Compound	Functional	Remark	Reaction energy for dissociation at 0 K [eV]
gas-phase reaction SnBrI3⁻ → SnBrI2 + I⁻	ωB97M-V//ωB97X-D3(BJ)	not checked against measurements	2.01